Simulation summary

Q: What does r2SCAN give for MnMo$_2$WB$_4$ (Imm2)?
A: The D$_{calc}$ is 9.90 g/cm3, the energy above the convex hull of competing phases is 10 meV per atom, the cohesive energy is 6.37 eV per atom and the DOS at the Fermi level is 0.31 per eV per atom.

Task: estimate the r2SCAN result for Cu$_2$GeTe$_2$S (Imm2).
Answer: D$_{calc}$ 5.67 g/cm3, energy above the convex hull of competing phases 57 meV per atom, cohesive energy 3.36 eV per atom and DOS at the Fermi level 0.22 per eV per atom

Task: estimate the r2SCAN result for CsCl-type AuY.
Answer: D$_{calc}$ 10.30 g/cm3, energy above the convex hull of competing phases 41 meV per atom, cohesive energy 4.69 eV per atom and DOS at the Fermi level 0.51 per eV per atom

Task: estimate the r2SCAN result for potassium tetrahydridozincate (Pnma).
Answer: D$_{calc}$ 2.16 g/cm3, energy above the convex hull of competing phases -51 meV per atom and cohesive energy 2.11 eV per atom

Q: What does r2SCAN+rVV10 give for HfAg$_2$Ba$_2$Se$_5$ (C2/m)?
A: The D$_{calc}$ is 6.71 g/cm3, the energy above the convex hull of competing phases is 30 meV per atom and the cohesive energy is 4.56 eV per atom.

In experiments on CaSc2O4 (Pnma), the density is 3.89 g/cm³.
Q: What does r2SCAN give for calcium scandate (Pnma)?
A: The D$_{calc}$ is 3.92 g/cm3, the energy above the convex hull of competing phases is -17 meV per atom and the cohesive energy is 6.76 eV per atom.

Q: What does r2SCAN give for NbZrO$_4$ (C2/m)?
A: The D$_{calc}$ is 4.90 g/cm3, the energy above the convex hull of competing phases is 110 meV per atom and the cohesive energy is 7.07 eV per atom.

Task: estimate the r2SCAN result for TiCu$_2$O$_3$ (Cmc2$_1$).
Answer: D$_{calc}$ 4.50 g/cm3, energy above the convex hull of competing phases 147 meV per atom and cohesive energy 5.27 eV per atom

Q: What does r2SCAN give for Cu$_3$BSe$_4$ (I$\bar{4}$2m)?
A: The D$_{calc}$ is 5.79 g/cm3, the energy above the convex hull of competing phases is -12 meV per atom, the cohesive energy is 3.72 eV per atom and the DOS at the Fermi level is 0.58 per eV per atom.

Q: What does r2SCAN+rVV10 give for TmLa$_2$Si$_2$ (P4/mbm)?
A: The D$_{calc}$ is 6.36 g/cm3, the energy above the convex hull of competing phases is -8 meV per atom and the DOS at the Fermi level is 0.80 per eV per atom.

Task: estimate the r2SCAN result for GaCdSbTe (R3m).
Answer: D$_{calc}$ 5.62 g/cm3, energy above the convex hull of competing phases 44 meV per atom and cohesive energy 2.54 eV per atom

Task: estimate the r2SCAN+rVV10 result for InAgCaSe$_3$ (Cm).
Answer: D$_{calc}$ 4.62 g/cm3, energy above the convex hull of competing phases 148 meV per atom and cohesive energy 3.65 eV per atom

Task: estimate the r2SCAN+rVV10 result for Hg$_2$CsBr$_5$ (P2$_1$/m).
Answer: D$_{calc}$ 5.75 g/cm3, energy above the convex hull of competing phases -2 meV per atom and cohesive energy 2.16 eV per atom

Task: estimate the r2SCAN result for antiperovskite TlEr$_3$C (Pm$\bar{3}$m).
Answer: D$_{calc}$ 10.56 g/cm3, energy above the convex hull of competing phases -164 meV per atom and DOS at the Fermi level 0.05 per eV per atom

Q: What does r2SCAN give for TiAg3 (P4/nmm)?
A: The D$_{calc}$ is 8.96 g/cm3, the energy above the convex hull of competing phases is 2 meV per atom, the cohesive energy is 3.35 eV per atom and the DOS at the Fermi level is 0.32 per eV per atom.

Task: estimate the r2SCAN+U result for CoCu$_2$B$_2$O$_6$ (P2$_1$/c).
Answer: D$_{calc}$ 4.61 g/cm3 and energy above the convex hull of competing phases 33 meV per atom

Q: What does r2SCAN give for AgSr$_3$Li$_3$ (Imm2)?
A: The D$_{calc}$ is 2.69 g/cm3, the energy above the convex hull of competing phases is 33 meV per atom and the DOS at the Fermi level is 0.64 per eV per atom.

Task: estimate the r2SCAN result for AlGaAg$_2$O$_4$ (P$\bar{3}$m1).
Answer: D$_{calc}$ 6.79 g/cm3, energy above the convex hull of competing phases 9 meV per atom and cohesive energy 4.72 eV per atom

Task: estimate the r2SCAN result for La2PtGe (Amm2).
Answer: D$_{calc}$ 8.55 g/cm3, energy above the convex hull of competing phases 29 meV per atom, cohesive energy 5.46 eV per atom and DOS at the Fermi level 0.38 per eV per atom

Task: estimate the r2SCAN+rVV10 result for Mg$_7$Nd$_2$ (R$\bar{3}$m).
Answer: D$_{calc}$ 3.25 g/cm3, energy above the convex hull of competing phases 59 meV per atom and DOS at the Fermi level 0.80 per eV per atom

Task: estimate the r2SCAN result for C15 Pd$_2$Ca (Fd$\bar{3}$m).
Answer: D$_{calc}$ 7.45 g/cm3, energy above the convex hull of competing phases -78 meV per atom, cohesive energy 4.14 eV per atom and DOS at the Fermi level 0.55 per eV per atom

Q: What does r2SCANh give for Nb$_3$O (R$\bar{3}$c)?
A: The D$_{calc}$ is 8.28 g/cm3 and the energy above the convex hull of competing phases is 140 meV per atom.

As measured, ZrGeTe (P4/nmm) has a density of 7.51 g/cm³ (tetragonal, directly measured, not X-ray).
Q: What does r2SCAN+D4 give for ZrGeTe (P4/nmm)?
A: The D$_{calc}$ is 6.98 g/cm3, the energy above the convex hull of competing phases is -55 meV per atom and the DOS at the Fermi level is 0.19 per eV per atom.

Q: What does r2SCAN give for InNi$_5$Sc$_{12}$ (Immm)?
A: The D$_{calc}$ is 4.44 g/cm3, the energy above the convex hull of competing phases is -5 meV per atom, the cohesive energy is 4.47 eV per atom and the DOS at the Fermi level is 0.93 per eV per atom.

Q: What does r2SCAN+rVV10 give for Mg2Si2As3P (C2)?
A: The D$_{calc}$ is 3.32 g/cm3, the energy above the convex hull of competing phases is 2 meV per atom and the cohesive energy is 3.68 eV per atom.

Task: estimate the r2SCAN result for CdAu$_4$Pd$_7$ (P$\bar{1}$).
Answer: D$_{calc}$ 14.17 g/cm3, energy above the convex hull of competing phases -4 meV per atom, cohesive energy 3.80 eV per atom and DOS at the Fermi level 0.52 per eV per atom

Task: estimate the r2SCAN result for Ti4ON (Fdd2).
Answer: D$_{calc}$ 5.04 g/cm3, energy above the convex hull of competing phases 18 meV per atom, cohesive energy 6.10 eV per atom and DOS at the Fermi level 0.48 per eV per atom

Task: estimate the r2SCAN result for Sr3Fe2O5 (Immm).
Answer: D$_{calc}$ 5.22 g/cm3, energy above the convex hull of competing phases 50 meV per atom and cohesive energy 5.29 eV per atom

Task: estimate the r2SCAN result for Zr$_2$HfN$_4$ (Cmcm).
Answer: D$_{calc}$ 8.14 g/cm3, energy above the convex hull of competing phases 59 meV per atom and cohesive energy 7.04 eV per atom

Experimentally, GaAs (cubic, F-43m) has a density of 5.32 g/cm³ (298 K). Experimentally, GaAs (zincblende, F-43m) has a cohesive energy of 3.25 eV per atom.
Q: What does r2SCAN give for wurtzite GaAs (P63mc)?
A: The D$_{calc}$ is 5.28 g/cm3, the energy above the convex hull of competing phases is 11 meV per atom and the cohesive energy is 3.30 eV per atom.

Q: What does r2SCAN+rVV10 give for ZnCu$_2$GeSe$_2$S$_2$ (Pmn2$_1$)?
A: The D$_{calc}$ is 5.09 g/cm3, the energy above the convex hull of competing phases is 7 meV per atom and the cohesive energy is 3.68 eV per atom.

Experiment gives HfSiTe (P4/nmm) a density of 8.47 g/cm³ (calculated from lattice parameters).
Q: What does vdW-DF-cx give for hafnium silicon telluride (P4/nmm)?
A: The D$_{calc}$ is 8.72 g/cm3, the energy above the convex hull of competing phases is -37 meV per atom and the DOS at the Fermi level is 0.19 per eV per atom.